Computed values

| formula | space group | case | measured | theory | remark | result |
|---|---|---|---|---|---|---|
| AgGeSiP3 | Cm | interstitial Ar | - | the study of a defect (r²SCAN, against HSE06's band edges) | - | defect's formation energy in mid-gap, under the growth that favours it 4.51 eV; interstitial's formation energy in mid-gap, from its element 4.51 eV |
| Ta$_3$Al$_2$C | P4$_1$32 | F$_{\mathrm{i}}$ center | - | r2SCAN meta-GGA | - | binding energy of one added F atom 0.92 eV; volume that one added F atom takes up 8.7 Å³; change of the cell's net moment with one F atom added 0.00 μB |
| Nb$_2$MoB$_2$ | P4/mbm | (221) surface plane | - | r2SCAN meta-GGA | - | surface energy 3.44 J/m2 |
| defect zincblende Si$_3$P$_4$ | - | - | - | HSE06 hybrid DFT | - | computed least direct gap 1.06 eV |
| Cu$_2$BeSnTe$_4$ | I-4 | - | - | HSE06+D3 | - | computed least direct gap 1.20 eV; computed band gap with spin-orbit coupling 0.67 eV; density 6.17 g/cm³; energy above competing phases -1 meV/atom |
| LiSnN | P6$_3$mc | - | - | HSE06 hybrid DFT | - | computed least direct gap 2.37 eV |
| brownmillerite Sr2In2O5 | Ima2 | - | - | r²SCAN (on a learned potential's structures, which DFT didn't relax again where its forces were small, with any size correction from that potential's own relaxations) | - | migration barrier for interstitial Cu along the easiest path 0.308 eV |
| MoTc$_2$B | Cmcm | (010) surface plane | - | r2SCAN meta-GGA | - | work function 5.01 eV |
| niobium arsenide (NbAs) | I4$_1$md | - | - | RPBE | - | adsorption energy of O by RPBE -1.724 eV |
| Sc$_2$BiTe | R-3m | - | - | r²SCAN+rVV10 | - | energy of formation -1.09 eV/atom |
| η-Hf$_3$N$_2$ | R-3m | compare: mixture | - | DFT-LDA | - | computed band gap in LDA 0.00 eV |
| Li$_2$CaAu$_3$ | P6$_3$/mmc | (0001) surface plane | - | r2SCAN meta-GGA | - | surface energy 0.81 J/m2 |
| Ti$_3$Ge$_2$ | P4/mbm | - | - | r2SCAN meta-GGA | - | bulk modulus 139 GPa |
| Cu3SbSe4 | P-43m | - | Cu3SbSe4 (I-42m): density = 6 g/cm³ (298 K, pycnometric) | r2SCAN meta-GGA | - | density 5.76 g/cm³; energy above competing phases -4 meV/atom; cohesive energy 3.27 eV/atom; states at Fermi level 0.26 per eV per atom |
| orthorhombic HoCo₂Ga₃ | Cmcm, no. 63 | - | - | r2SCAN meta-GGA | 4f moments left out | net moment 0.00 μB/atom |
| Mn2Pt5Zn | Pbam | - | - | r2SCAN meta-GGA | - | net moment 1.11 μB/atom |